First-principles data

rhombohedral La8Ir3Si3 (lanthanum iridium silicide) (space group #146) / PBE / mass per unit volume: 7.68 g/cm³ / ΔE vs. competing phases: 83 meV atom⁻¹ / cohesive energy (E_coh): 5.59 eV per atom / density of states at the Fermi energy: 0.88 per eV per atom
trigonal LiCaAu2P2 (lithium calcium gold phosphide) (space group #164) / r2SCAN / mass per unit volume: 7.23 g/cm³ / ΔE vs. competing phases: 53 meV atom⁻¹ / cohesive energy (E_coh): 3.59 eV per atom / density of states at the Fermi energy: 0.18 per eV per atom
Li2CuMn3O8 (space group C2/m) / r2SCAN+U / mass per unit volume: 4.44 g/cm³
Ca2CrO4 (space group Cmce) / r2SCAN+U / mass per unit volume: 4.01 g/cm³
rhombohedral BaMnCl6 (barium manganese chloride) (space group #148) / PBE / mass per unit volume: 2.98 g/cm³ / cohesive energy (E_coh): 3.29 eV per atom
BaPbTc2O6 (space group Fm-3m) / r2SCAN / mass per unit volume: 8.20 g/cm³ / ΔE vs. competing phases: 7 meV atom⁻¹ / cohesive energy (E_coh): 5.39 eV per atom
tetragonal CaMnNH (space group #129) / r2SCAN+rVV10 / mass per unit volume: 3.81 g/cm³ / cohesive energy (E_coh): 3.90 eV per atom
tetragonal KNbCl6 (potassium niobium chloride) (space group #118) / r2SCAN+rVV10 / mass per unit volume: 2.50 g/cm³ / cohesive energy (E_coh): 3.73 eV per atom
tetragonal Zr-Ti-Ag compound Zr2Ti4Ag3 (space group #139) / r2SCAN / mass per unit volume: 7.01 g/cm³ / ΔE vs. competing phases: 21 meV atom⁻¹ / cohesive energy (E_coh): 4.35 eV per atom / density of states at the Fermi energy: 0.57 per eV per atom
Ba2SnSb4 (space group P-4m2) / PBE / mass per unit volume: 5.75 g/cm³ / ΔE vs. competing phases: 79 meV atom⁻¹ / cohesive energy (E_coh): 3.09 eV per atom / density of states at the Fermi energy: 0.19 per eV per atom
hexagonal K3P (potassium phosphide) (space group #194) / r2SCAN / mass per unit volume: 1.76 g/cm³ / ΔE vs. competing phases: -47 meV atom⁻¹ / cohesive energy (E_coh): 1.83 eV per atom
rhombohedral Li3YI6 (lithium yttrium iodide) (space group #148) / r2SCAN+rVV10 / mass per unit volume: 4.44 g/cm³ / ΔE vs. competing phases: 5 meV atom⁻¹ / cohesive energy (E_coh): 3.26 eV per atom
triclinic ordered ReSe1.5S0.5 (space group #2) / r2SCAN+rVV10 / mass per unit volume: 8.72 g/cm³ / ΔE vs. competing phases: -4 meV atom⁻¹ / cohesive energy (E_coh): 5.05 eV per atom
tetragonal GdNi2B2 (gadolinium nickel boride) (space group #139) / r2SCAN / mass per unit volume: 8.12 g/cm³ / ΔE vs. competing phases: 109 meV atom⁻¹ / cohesive energy (E_coh): 5.58 eV per atom / density of states at the Fermi energy: 0.46 per eV per atom
hexagonal MnPdAs (manganese palladium arsenide) (space group #189) / r2SCAN / mass per unit volume: 8.11 g/cm³ / ΔE vs. competing phases: 30 meV atom⁻¹ / cohesive energy (E_coh): 3.83 eV per atom / density of states at the Fermi energy: 0.29 per eV per atom
cubic spinel NiRh2O4 / PBE / mass per unit volume: 6.99 g/cm³ / ΔE vs. competing phases: 98 meV atom⁻¹ / cohesive energy (E_coh): 4.75 eV per atom / density of states at the Fermi energy: 0.62 per eV per atom